Computed values

Calculations on a surface Si atom (bonded to 3 N, and to C of the adsorbate; 0.2 Å below the adsorbate-free surface's top heavy atom) beside intact adsorbed HfCp(NMe2)3 on clean β-Si₃N₄(0001) surface (θ = 0.67 nm⁻²) with PBEsol ΔSCF on r2SCAN+rVV10 geometries (remark: its lab check passed, but had no case like this; the surface is metastable, as it has a lower form; partly dissociated, with a bond stretched by over 18%; at best metastable, as a reacted form is lower) yield a Si 2p3/2 binding energy (referenced to the vacuum level of the adsorbate-free surface, calibrated to one measured line) of 106.65 eV and a Si 2p3/2 binding energy shift relative to the substrate peak of -0.08 eV. With PBEsol ΔSCF on r2SCAN+rVV10 geometries, we obtain for a Si atom (in Cl3Si; bonded to 3 Cl, and to Ti of the surface) of the adsorbed product of the step SiCl3* → SiCl2* + Cl* (earlier: Si2Cl6 dissociates at its bond to SiCl3; SiCl3 = trichlorosilyl) on bare TiN(100) (coverage 0.86 per nm²) (remark: its lab check passed, but had no case like this; the program warned about the relaxation's electronic state; the product may have lower forms) a BE(Si 2p3/2) relative to the Fermi edge with single-line experimental calibration of 101.80 eV. With r2SCAN ΔSCF on r2SCAN+rVV10 geometries, we obtain for a surface Si atom (bonded to Si and 2 Ge, and to Si of the adsorbate; 1.6 Å below the adsorbate-free surface's top heavy atom) beside reacted Si2H6 (split into SiH3 (on Si) and H4OSi (with OH from the slab, with no bond to the surface)) on Si₀.₅Ge₀.₅(100) passivated with OH on the Si end and H on the Ge end of every dimer, switching sides from one dimer to the next in the row (θ = 0.82 nm⁻²) (remark: its lab check passed, but had no case like this; one random arrangement of the alloy; other products may be lower) a Si 2p3/2 binding energy (referenced to the vacuum level of the adsorbate-free surface, calibrated to one measured line) of 103.67 eV, a Si 2p3/2 binding energy shift relative to the substrate peak of 0.04 eV, an initial-state contribution to the Si 2p3/2 core-level shift relative to the substrate peak of -0.08 eV and a final-state (screening) contribution to the Si 2p3/2 binding energy shift from the substrate line of 0.12 eV. With RPBE ΔSCF on r2SCAN+rVV10 geometries, we obtain for a Si atom (in C2H6ClSi; bonded to 2 C and Cl, and to Si of the surface) of reacted SiMe2Cl2 (split into C2H6ClSi (on Si and Ti) and Cl (on Ti)) on TiSi₂(001) (Strukturbericht C54, clean surface) (θ = 0.64 nm⁻²) (remark: its lab check passed, but had no case like this; the thin slab distorts; the surface is metastable, as it has a lower form; other products may be lower) a BE(Si 2p3/2) relative to the Fermi edge with single-line experimental calibration of 100.84 eV and a Si 2p3/2 binding energy shift relative to the substrate peak of 1.77 eV. Calculations on a surface Si atom (bonded to O and 2 Si, and to I of the adsorbate; 0.8 Å below the adsorbate-free surface's top heavy atom) beside reacted HI (split into I (on Si) and H (on Si)) on OH/H-terminated Si(100)-(2×1) (one of each per dimer, all OH on the same side of the dimer row) (θ = 0.85 nm⁻²) with PBEsol ΔSCF on r2SCAN+rVV10 geometries (remark: its lab check passed, but had no case like this; the surface is metastable, as it has a lower form; other products may be lower) yield a Si 2p3/2 binding energy (referenced to the vacuum level of the adsorbate-free surface, calibrated to one measured line) of 105.27 eV and a Si 2p3/2 binding energy shift relative to the substrate peak of 1.56 eV.